DFT results

W2MoCoB3 in Cmcm was studied in DFT-r2SCAN, where its heat of formation equals -0.45 eV atom⁻¹. Sr3PtAu in Cmmm was studied in DFT-r2SCAN, where its heat of formation equals -0.65 eV atom⁻¹.